Simulation summary

We ran r2SCAN+rVV10 with HSE06 band edges on a Pb-for-W substitution in 2H-WS$_2$ (at the chemical-potential limit giving the lowest formation energy, Δμ(Pb) = -1.34 eV, Δμ(W) = -2.74 eV (elemental references)) (remark: not checked against measurements) and found that its E$_f$(q = -1, E$_F$ = E$_{VBM}$) is 5.91 eV, its E$_f$(q = -2, E$_F$ = E$_{VBM}$) is 6.96 eV, its E$_f$(q = -3, E$_F$ = E$_{VBM}$) is 8.85 eV and its defect formation enthalpy with the Fermi energy at midgap is 5.12 eV.